1. initially bare CoSi2(111), ending in a Si-Co-Si trilayer, after adsorbing 12.8 F per nm², A = 1.10 nm² per surface cell: r2SCAN+rVV10 (remark: a rebuilt layer, which a real surface needn't reach; from a provisional projection) mean F-Si ICOHP (added F bonded to 1 Si) -8.40 eV, mean F-Si bond order ICOBI (added F bonded to 1 Si) 0.66